Computed values

| compound | space group | case | functional | remark | Fermi-contact hyperfine coupling a for silicon-29 [MHz] | anisotropic HF interaction constant b for ²⁹Si (defined by A∥ = a + 2b) [MHz] |
|---|---|---|---|---|---|---|
| 4H-SiC | P63mc | F on C's site next to vanadium (V, which isn't a vacancy) on Si's site, 4H polytype, charge +1, spin 3/2, on the hexagonal site of C and the quasi-cubic site of Si, about C1 symmetry, nucleus: Si with 4 C at 1.85 to 1.89 Å, 3.08 Å from the atom with the most spin | r2SCAN on HSE06 geometries | this charge is never the stable one; a state with opposed spins is lower; the ground state is unsure; the isotropic part lacks core polarization | -22.4 | -0.73 |